a-La2O3 on a-SiO2, mean line of the regular O atoms inside the amorphous SiO2 in a stack; r²SCAN ΔSCF on HSE06 geometries (remark: one small model of the interface; includes this model's interface dipole); O 1s chemical shift from the average binding energy in the bulk-like region of the amorphous La2O3 4.10 eV
CH4* on bixbyite In2O3(111) fluorinated with 3.4 bridging F per nm², molecular adsorption, coverage 0.56 nm⁻²; r²SCAN+rVV10; min. nonbonded d(C···In), C in adsorbate, In in surface 3.43 Å; largest change in C-H bond length on adsorption 0.005 Å
B-doped wurtzite Al0.67Sc0.33N with B on 12.5% of cation sites, 0 GPa, Al26Sc16B6N48 quasirandom supercell, single configuration; r²SCAN+rVV10; (Z*11 + Z*22)/2 of N, mean, with axis 3 along c -2.80 e; average Born effective charge of N, ∥ c -2.90 e
am-InGaZnO4, O atom (bonded to 1 Ga and 3 Zn; to 1 Ga and 2 Zn without the defect; 3.09 Å from the defect) at interstitial H (charge -1; as H on metal; nearest metals Zn at 1.6 Å, Ga at 1.7 Å, Zn at 3.0 Å, Zn at 3.2 Å and Ga at 3.3 Å); LAK on r²SCAN geometries (remark: such values missed their lab check; a learned potential made the glass; usually not the lowest form at this charge); ¹⁷O NMR quadrupolar coupling parameter C_Q 3.29 MHz
hydroxylated anatase TiO2(001), with 4.7 terminal OH per nm², C atom (in C8H25HfN4; bonded to 3 H and N; one of 8 alike) of reacted Hf(NMe2)4 (turned into C8H25HfN4 (with H from the slab, on O and Ti)), coverage 0.78 per nm²; PBEsol ΔSCF on r²SCAN+rVV10 geometries (remark: not checked against measurements; the real surface's full reconstruction is left out; other products may be lower); shift of the carbon 1s binding energy from that of carbon bonded to 3 H and one N in tetrakis(dimethylamino)hafnium vapour -0.37 eV
titanium carbide [Fm-3m, #225], diffusion of interstitial H, ignoring quantum-mechanical tunneling; RPBE + harmonic transition-state theory on rescaled r²SCAN geometries and vibrations (remark: not checked against measurements; most of the impurity would be trapped at vacancies, so a measured diffusivity would be lower); common logarithm of the diffusion constant in m² s⁻¹ at 100 °C -11.1; common logarithm of the diffusion constant in m² s⁻¹ at 400 °C -9.0; common logarithm of the diffusion constant in m² s⁻¹ at 800 °C -7.9; diffusion Ea (local Arrhenius slope, 400 °C) 0.37 eV; log₁₀ of the diffusivity prefactor in m²/s at 400 °C -6.2
neutral Tc atom interacting with a neutral Ru atom in vacuum, lowest state found, E(AB) − E(A) − E(B); scalar-relativistic Hartree-Fock (remark: not checked against measurements); interaction energy ΔE_int at 1.3 Å 41.67 eV; interaction energy ΔE_int at 1.4 Å 25.47 eV; interaction energy ΔE_int at 1.5 Å 15.99 eV; interaction energy ΔE_int at 1.6 Å 10.69 eV; interaction energy ΔE_int at 1.8 Å 6.326 eV; interaction energy ΔE_int at 2 Å 3.320 eV
amorphous fluorinated silicon oxide (SiOF) with 7 at.% fluorine (simulation cell Si36F8O68), reaction Si-F + HBr → Si-Br + HF of one molecule with one Si-F bond, at one 1.57 Å bond picked as typical, with the attacked Si bonded to 1 F and 3 O, and the leaving F to 1 Si, at the transition state; r²SCAN+rVV10 (remark: the glass is a bond-switching model); net charge on the attacked Si by Bader partitioning 3.18 e; Bader charge of the leaving fluorine -0.79 e; partial charge (Bader) on the molecule's Br -0.46 e; atoms-in-molecules (AIM) net charge of the transferred hydrogen 0.52 e